DFT results

formula	space group	case	method	remark	classical electron-capture energy barrier from the crossing of the configuration-coordinate curves, initial charge -2 [eV]
α-quartz SiO2	P3221	vacancy of Si, net spin 0 μB at charge -2 and 1 μB at charge -3	HISS	a lower electronic state was found; an unsure charge correction; one vibration describes it poorly; such barriers missed their lab check, and real ones can be far lower	0.25